Within HSE, neutral Au_Ga in ScAuGa in P63/mmc (36-atom cell) is found to have a DOS near E_F (about ±0.4 eV) of 0.331 states/eV per atom.